According to r2SCANh, Al2HgSe4 in Fd-3m has a magnetic moment of 0.0 μ_B/atom.
According to hybrid DFT (HSE06), huntite-type NdGa3B4O12 (remark: 4f levels left out) has a calculated bandgap of 6.6 eV.
At the r2SCAN+rVV10 level, a chalcopyrite CdGeAs2(102) slab in I-42d shows a surface energy γ of 0.7 J m-2.
At the DFT (r2SCAN) level, BaSrLuBiO6 in P21 shows a rigidity modulus of 71 GPa and a Young's modulus of 180 GPa.
According to RPBE, the (201) surface of La2Rh2Au in P4/mbm (remark: on (201), next to La and Rh) has a dissociative adsorption barrier of gas-phase N2 (RPBE) of 2.48 eV, a DFT-RPBE transition state energy for dissociative chemisorption of N2 of 2.48 eV and a RPBE energy of N2 fragments coadsorbed on neighboring sites of 0.92 eV.
According to hybrid DFT (HSE06), Ge2As2O7 in P-1 has a mean atomic volume of 18 A^3/atom.
At the r2SCAN+rVV10 level, Mg2Li3SbO6 in C2/m shows a rigidity modulus of 76 GPa and a Young's modulus of 187 GPa.
At the DFT (r2SCAN) level, Ir2ScLu in P4/mmm shows a transport spin polarisation P_t (negative for minority spin) of 0.00 %, a minimum plasma frequency over all directions of 3.89 eV, a ħω_p (largest principal component) of 5.25 eV, a bulk resistivity times mean free path, ρ_0λ of 19.1 10⁻¹⁶ Ω m², a best-axis ρλ product of 11.5 10⁻¹⁶ Ω m² and a resistivity scaling figure of merit ρ_0 × λ (worst axis) of 28.4 10⁻¹⁶ Ω m².
At the r2SCAN+rVV10 level, Li2MgSnSe4 in I-4 shows a rigidity modulus of 14 GPa and a Young's modulus of 37 GPa.
According to DFT (r2SCAN), Rh5Fe2Si in Pbam has a largest local moment of 3.41 Bohr magnetons, a magnetisation μ_0M of 1.08 T, a spin polarization ratio at the Fermi energy (absolute value) of 10 % and an energy of the lowest non-ferromagnetic order relative to the ferromagnetic state of 71 meV per magnetic atom.
According to r2SCAN+rVV10, AgGaGeSe4 in I-4 has a magnetic moment of 0.0 μ_B/atom.
According to DFT (r2SCAN), SnRh3Mg3 in R-3m has a calculated bandgap of 0.0 eV.
According to hybrid DFT (HSE06), TaLaO4 in Pbcm has a calculated bandgap of 4.2 eV.
At the DFT (r2SCAN) level, Ca2GaGeN in P21/m shows a ΔH_f of -0.7 eV/atom.
According to r2SCAN0, Hf7NiO16 in P1 (no spin) has a calculated bandgap of 3.6 eV.
At the DFT (r2SCAN) level, a NbGe(110) slab in Pnma shows a surface energy γ of 0.9 J m-2.
At the the study of doping limits (r2SCAN+rVV10, against HSE06's band edges) level, černýite (SnCdCu2S4) shows an E_F − E_V at the p-type doping limit of 0.18 eV and an n-type doping limit below the CBM of 0.31 eV.
According to optB86b-vdW, Tl2O in R-3m has a calculated bandgap of 0.5 eV.
According to DFT (r2SCAN), the (10-10) surface of Tl3Te2 in P-3m1 has a surface energy γ of 0.1 J m-2.
At the DFT (r2SCAN) level, 1T-SnSe2 in P-3m1 shows an electronic contribution to the dielectric constant from r2SCAN of 9.22. In the lab, it shows an electronic permittivity of 9.4 (along c, infrared reflectivity).
According to hybrid DFT (HSE06), ReGa24B7N32 in P1 has a calculated bandgap of 1.8 eV.
According to the study of a defect (r2SCAN+rVV10, against HSE06's band edges), S on Ru's site in RuO4 in P-43n has a ΔH_f of the defect at E_F = E_VBM + E_g/2 in its most favorable growth limit of 1.43 eV.
At the r2SCAN+rVV10 level, ilmenite-type TlSbO3 shows a ΔH_f of -1.4 eV/atom.
At the hybrid DFT (HSE06) level, FeO in C2/m shows a calculated lowest direct bandgap of 2.29 eV, a ρ_calc of 5.85 g/cm³ and an E_hull (compound itself excluded from the hull) of -11 meV atom⁻¹. In experiments on FeO (wüstite, Fm-3m), the density is 5.9 g/cm³.
At the DFT (r2SCAN) level, Al3Ir in P63/mmc shows a ΔE for the lowest-energy site swap of two unlike atoms of 1.75 eV.
At the DFT (PBEsol) level, the (210) surface of A15 V3As in Pm-3n shows an electron work function of 4.3 eV.
According to HSE06 with spin-orbit coupling where it matters, at 300 K, IrSbSe4 in C2/m has a density of states effective mass of holes calculated with the HSE06 hybrid functional of 0.76 m₀.
At the r2SCAN+rVV10 level, a neutral Cd vacancy defect in CdNa2S2 in P3m1 shows a change in net spin moment caused by a single vacancy of 0.00 Bohr magnetons.
According to a search for surface states (r2SCAN), chalcopyrite SnBeAs2 (remark: may differ on a face or cut of like energy) has a calculated band gap narrowing due to unoccupied surface states of 0.42 eV, a calculated intrusion of filled surface bands into the bulk gap of 0.00 eV and a calculated energy range of the band gap covered by surface states of 0.42 eV.
At the DFT-LDA level, Hf3TaAl2C2 in P3m1 shows a ρ_calc of 10.79 g/cm³, an E_hull (compound itself excluded from the hull) of 16 meV atom⁻¹ and an electronic density of states at the Fermi level N(E_F) of 0.32 per eV per atom.
According to r2SCAN0, Ca11Sr4BaO16 in I4/mmm has a magnetic moment of 0.0 μ_B/atom.
According to DFT (r2SCAN), an YCa2SbO6(010) slab in P21/c has a surface energy γ of 1.4 J m-2.